Computed values

Formula & Symmetry & Case & Theory & Remark & Formation energy per atom [eV per atom] \\
\hline
SnGe5S3Te3 & Cm & - & DFT-r2SCAN & doubtful: it includes the strain energy of another functional's geometry & -0.10 \\
Ti2RuNi2Si5 & P4/mmm & - & DFT-r2SCAN & - & -0.42 \\
AlInSb2 & Cm, #8 & - & DFT (LDA) & doubtful: it includes the strain energy of another functional's geometry & 0.02 \\
A15 Mo3Sn & Pm-3n & - & MACE-MPA-0 (machine-learned potential) & - & 0.04 \\
HfTiZr2Ni2Si6 & Cm & - & r²SCAN-L & doubtful: it includes the strain energy of another functional's geometry & -0.38 \\
ZrNbMn2 & I41/amd & spins ferromagnetic & DFT-r2SCAN & doubtful: it includes the strain energy of another functional's geometry & 0.08 \\
AlZnNi4Ti2 & P-3m1, #164 & - & DFT (LDA) & - & -0.49 \\
C12H10Cl2ZnN2O4 & P-1, #2 & - & vdW-DF-cx & doubtful: it includes the strain energy of another functional's geometry & -0.42 \\
C6H9BrN2Se2 & C2/c, #15 & - & r²SCAN+rVV10 & doubtful: it includes the strain energy of another functional's geometry & -0.03 \\
Al2Ag3Ta & P6_3/mmc, #194 & - & DFT-HSE06 & - & 0.09 \\
Cd6HgSe5Te2 & R3m, #160 & - & DFT-HSE06 & - & -0.64 \\
PbSn2ZnS4 & P2/m & - & DFT-PBEsol & - & -0.42 \\
Sn2TiTaSe8 & C2/m, #12 & - & DFT-PBEsol & - & -0.61 \\
HfZn2SiO6 & R3, #146 & - & RPA@r²SCAN & - & -2.63 \\
Zn2SSe & Pmn2_1, #31 & - & DFT-PBEsol & - & -0.73 \\
PdPtRu6 & Fm-3m, #225 & - & DFT-HSE06 & doubtful: it includes the strain energy of another functional's geometry & 0.18 \\